Q: What does r2SCAN meta-GGA give for IrMn2Hf3 in P4/mmm?
A: The elastic constant (C44) is 52.6 GPa and the elastic constant (C66) is 53.4 GPa.

Task: estimate the r2SCAN meta-GGA result for Sn4AgCu3Sr2 in P-4m2.
Answer: elastic constant (C44) 16.8 GPa

Q: What does r2SCAN meta-GGA give for TiMn2Si in P4/mmm?
A: The elastic constant (C33) is 142 GPa.

Task: estimate the r2SCAN meta-GGA result for CoPd2Te4 in C2/m.
Answer: elastic constant (C22) 119 GPa

Task: estimate the r2SCAN meta-GGA result for PdCrV2 in P4/mmm.
Answer: elastic constant (C44) 59.3 GPa

Task: estimate the r2SCAN meta-GGA result for IrLi2O3 in C2/c.
Answer: elastic constant (C11) 191 GPa, elastic constant (C12) 90.8 GPa, elastic constant (C13) 86.1 GPa, elastic constant (C22) 250 GPa, elastic constant (C23) 103 GPa and elastic constant (C33) 263 GPa

Q: What does r2SCAN meta-GGA give for MoV2Ti2 in C2/m?
A: The elastic constant (C15) is -10.4 GPa and the elastic constant (C25) is -2.4 GPa.

Task: estimate the r2SCAN+U result for FeCoY2O6 in C2/m.
Answer: elastic constant (C46) -13.2 GPa

Q: What does r2SCAN meta-GGA give for Ir3NiSr2Si4 in P-4m2?
A: The elastic constant (C11) is 187 GPa, the elastic constant (C12) is 109 GPa, the elastic constant (C13) is 115 GPa, the elastic constant (C33) is 156 GPa, the elastic constant (C44) is 67.8 GPa and the elastic constant (C66) is 31.1 GPa.

Q: What does r2SCAN meta-GGA give for Ti4Mn2Ga5 in P2/m?
A: The elastic constant (C44) is 24.3 GPa and the elastic constant (C35) is -0.4 GPa.

Q: What does r2SCAN meta-GGA give for Ni5CaGe3 in P4/mbm?
A: The elastic constant (C11) is 201 GPa and the elastic constant (C12) is 84.3 GPa.

Q: What does r2SCAN meta-GGA give for FeCo3P4 in Pm?
A: The elastic constant (C46) is -1.0 GPa.

Q: What does r2SCAN meta-GGA give for AuCo4Ti in F-43m?
A: The elastic constant (C44) is 71.9 GPa.

Q: What does r2SCAN+rVV10 give for BaTeSe3 in P2_1/c?
A: The elastic constant (C11) is 55.3 GPa.

Q: What does r2SCAN+rVV10 give for RhCaBa2 in Immm?
A: The elastic constant (C23) is 5.7 GPa.

Task: estimate the r2SCAN meta-GGA result for Ga3Zn4La2Ge in P-4m2.
Answer: elastic constant (C44) 31.6 GPa

Task: estimate the r2SCAN meta-GGA result for Al3Ga8In3 in Immm.
Answer: elastic constant (C66) 6.6 GPa

Q: What does r2SCAN meta-GGA give for Ba2Mg4InSn3 in P-4m2?
A: The elastic constant (C12) is 24.4 GPa.

Task: estimate the r2SCAN+U result for MgCoFeO4 in P4122.
Answer: elastic constant (C11) 317 GPa, elastic constant (C12) 116 GPa, elastic constant (C13) 151 GPa, elastic constant (C33) 272 GPa, elastic constant (C44) 102 GPa and elastic constant (C66) 67.3 GPa

Task: estimate the r2SCAN meta-GGA result for AlY6Si2 in Immm.
Answer: elastic constant (C22) 106 GPa

Q: What does r2SCAN+rVV10 give for Bi4In in C2/m?
A: The elastic constant (C44) is 2.6 GPa, the elastic constant (C15) is -1.0 GPa and the elastic constant (C25) is 0.4 GPa.

Q: What does r2SCAN meta-GGA give for MgBa2SbO6 in Fm-3m?
A: The elastic constant (C44) is 60.2 GPa.

Q: What does r2SCAN+rVV10 give for CuAg2TeSe4 in I-4?
A: The elastic constant (C13) is 51.9 GPa, the elastic constant (C33) is 59.3 GPa and the elastic constant (C66) is 10.2 GPa.

Task: estimate the r2SCAN+rVV10 result for Bi3Ni in Pnma.
Answer: elastic constant (C66) 17.0 GPa

Q: What does r2SCAN meta-GGA give for Eu2O2(CN2) in P-3m1 (remark: elastically unstable)?
A: The elastic constant (C44) is -17.8 GPa and the elastic constant (C14) is 3.5 GPa.

Q: What does r2SCAN meta-GGA give for Sn3AgPd4Sr2 in P-4m2?
A: The elastic constant (C44) is 8.0 GPa.

Task: estimate the r2SCAN meta-GGA result for Bi3Mn2 in R-3c.
Answer: elastic constant (C14) 0.3 GPa

Task: estimate the r2SCAN meta-GGA result for PtPd2Co in P4mm.
Answer: elastic constant (C66) 29.3 GPa

Task: estimate the r2SCAN meta-GGA result for MnZn13 in C2/m.
Answer: elastic constant (C46) -10.3 GPa

Q: What does r2SCAN meta-GGA give for Sn2Pt2Ba in P2_1/m?
A: The elastic constant (C44) is 26.8 GPa, the elastic constant (C25) is -6.0 GPa and the elastic constant (C35) is 2.2 GPa.

Task: estimate the r2SCAN meta-GGA result for Fe5Al in Cmmm (remark: elastically unstable).
Answer: elastic constant (C13) 118 GPa

Q: What does r2SCAN meta-GGA give for Co3CrTa2 in R-3m?
A: The elastic constant (C44) is 89.2 GPa and the elastic constant (C14) is 21.1 GPa.